Calculated properties

Calculations on a surface O atom (bonded to Si, and to Ta of the adsorbate; 0.1 Å above the adsorbate-free surface's top heavy atom) beside reacted Ta(NtBu)(NMe2)3 (turned into C10H29N4Ta (with H2 from the slab, on O)) on α-cristobalite SiO2 (101) with silanol number αOH = 4.9 nm⁻² (single silanols) (surface coverage 0.61 nm⁻²) with HSE06 ΔSCF on r2SCAN+rVV10 geometries (remark: its lab check passed, but had no case like this; other products may be lower) yield a binding energy Eb of the oxygen 1s level with respect to the vacuum level of the surface without adsorbates (calibrated to one measured line) of 536.69 eV and a binding energy offset of the oxygen 1s photoemission peak from the substrate's own peak of -1.26 eV.
Calculations on a surface O atom (bonded to 2 Hf, and to Hf of the adsorbate; 0.7 Å below the adsorbate-free surface's top heavy atom) beside the adsorbed product of the step O-Hf(NEtMe)3* + H2O → O-Hf(NEtMe)2(OH)* + HNEtMe (earlier: Hf(NEtMe)4 binds at O-H and loses NEtMe as HNEtMe) on hydroxylated m-HfO2(001) at a bridging OH coverage of 7.6 nm⁻² (surface coverage 0.95 nm⁻²) with PBEsol ΔSCF on r2SCAN+rVV10 geometries (remark: its lab check passed, but had no case like this; the product may have lower forms) yield a binding energy Eb of the oxygen 1s level with respect to the vacuum level of the surface without adsorbates (calibrated to one measured line) of 534.89 eV and a binding energy offset of the oxygen 1s photoemission peak from the substrate's own peak of -0.51 eV.